Simulation summary

compound & symmetry & method & calculated electronic band gap [eV] \\
\hline
C2N2H5Cl & Cmc21, #36 & GW (G₀W₀@r2SCAN) & 8.98 \\